Simulation summary

DFT (r2SCAN) gives an O atom (bonded to 3 Ga; to 1 In and 2 Ga without the defect; 2.69 Å from the defect) at an O vacancy with one H 6.0 Å away (charge -1; as H on metal; the missing O was bonded to 1 In and 2 Ga; the metals nearest to the vacant site are In at 2.0 Å, Zn at 2.3 Å, Ga at 2.5 Å, Ga at 3.0 Å and In at 3.1 Å) in non-crystalline In–Ga–Zn oxide with [In]:[Ga]:[Zn] = 2:3:1 (remark: such values missed their lab check; a learned potential made the glass; it may ionize in a larger cell; metals trap two of the electrons, and in HSE06 such forms are almost never as stable as charge +1) a quadrupole coupling C_Q of ¹⁷O of 4.48 MHz and a field-gradient asymmetry η of 0.03. transition-state theory on rev-vdW-DF2//r²SCAN+rVV10 gives the reaction CH3* + H* → CH4(g) (recombinative desorption) at two bonded surface atoms (Ga-CH3 and As-H) on otherwise clean GaAs(110), strained by −3.0% in its plane (1.27 nm² cell) (remark: r2SCAN+rVV10 missed its lab check on barriers; a higher saddle may lie on the way) a log10 of the rate constant of crossing the barrier in s⁻¹ (400 °C) of 2.8, a log10 of the rate constant of crossing the barrier in s⁻¹ (550 °C) of 4.6 and a log10 of the rate constant of crossing the barrier in s⁻¹ (700 °C) of 5.9. HISS gives Mn_{Ti} in rutile TiO2 (total magnetic moment 4 μB for q = +1 and 3 μB for q = 0) (remark: the same atoms are lower as another defect; depends on the cell's size; the host also self-traps holes; from an extrapolated curve; such barriers missed their lab check, and real ones can be far lower) a classical capture barrier from the configuration-coordinate curves (hole capture at charge 0) of 0.07 eV and a Marcus capture barrier (hole capture at charge 0) of 0.06 eV. DD-RSH-CAM predicts that Br_{S} in rhombohedral MoS2 (lattice site of multiplicity 3 and Wyckoff letter a, bonded to 3 Mo, bond lengths averaging 2.40 Å) (remark: a charge may not be stable; this method missed its lab check) has a lowest stable charge of -1 e. DFT-PBEsol predicts that Rh_{Pt} in Pt (remark: this method missed its lab check) has a change in formation energy at a hydrostatic volume change of -1.5% of -42 meV, a change in formation energy at a hydrostatic volume change of +1.5% of 39 meV, a change in formation energy at -2% biaxial strain in the (111) plane of -35 meV, a change in formation energy at +2% biaxial strain in the (111) plane of 47 meV, a change in formation energy at -1% strain under uniaxial stress along [100] of -4 meV and a change in formation energy at +1% strain under uniaxial stress along [100] of 5 meV. r²SCAN+rVV10 gives the ligand transfer O* + CF4 → O-CF3* + F*, which hands F to a top Hf atom (originally bonded to 5 O) on bare amorphous HfO2 (1.19 nm² cell) (remark: not checked against measurements; one patch of a glass that a learned potential made) an adsorption energy before reaction (negative if bound) of -0.50 eV, a reaction energy (from the separated reactants to the product) of -2.18 eV and a reaction energy (from the separated reactants to the product, at the best site found) of -2.98 eV. PBEsol on rescaled r²SCAN geometries predicts that Cl bound to the Ti vacancy in Ti2N (P4_2/mnm, No. 136) (Cl adjacent to 5 Ti and 4 N) (remark: not checked against measurements; the lowest interstitial has a host atom off its site, which may take a high barrier to reach; in the undisturbed crystal it would dissolve less, bind to vacancies more strongly and perhaps move faster) has a binding energy of interstitial Cl to the vacancy (positive if they attract, without zero-point energy) of 2.41 eV and a binding energy of interstitial Cl to the vacancy (positive if they attract, with zero-point energy from r2SCAN) of 2.43 eV. DFT (r2SCAN) gives an In atom (bonded to 5 O and 1 H; to 5 O without the defect; 1.97 Å from the defect) at interstitial H (charge -1; as H on metal; nearest metals Zn at 1.7 Å, In at 2.0 Å, In at 2.8 Å, Zn at 3.1 Å and Ga at 3.4 Å) in non-crystalline In–Ga–Zn oxide with [In]:[Ga]:[Zn] = 1:1:2 (remark: such values missed their lab check, which had only other elements; a learned potential made the glass; usually not the lowest form at this charge) a quadrupole coupling C_Q of ¹¹⁵In of 194 MHz and a field-gradient asymmetry η of 0.40.